{"compound": "a-SiO2 (4.1 OH/nm²)", "system": "full inhibitor layer of HCOOH (bound by HCOOH + OH* → CHO2* + H2O), 4.1 molecules per nm² in a 1.45 nm² surface cell", "method": "HSE06-D3(BJ)//r²SCAN+rVV10", "remark": "r2SCAN+rVV10 missed its lab check on layers' densities and losses; one patch of a glass that a learned potential made; the full layer is unfavourable at 200 °C and 100 Pa; the slab has a lower form", "mean per-molecule reaction energy (ΔE) [eV]": 0.26, "energy change on re-adsorption of the most loosely bound inhibitor molecule [eV]": 0.45}